silicon (100)-(2×1) with coadsorbed OH and H (one of each per dimer, non-alternating along the row) after replacement of OH with chlorine to a coverage of 0.8 × 10¹⁴ atoms/cm², recoil ejection of Cl from the surface, Cl knocked outward at 0° to the surface normal, starting 0.14 Å below the highest atom, 1 Cl-Si bond to the substrate, 1.18 nm² supercell at 0 K by DFT (r2SCAN) -> d(Cl–Si) for the bond to the surface before the kick 2.09 angstrom, net atomic charge from Bader analysis of the Cl atom about to be kicked -0.76 e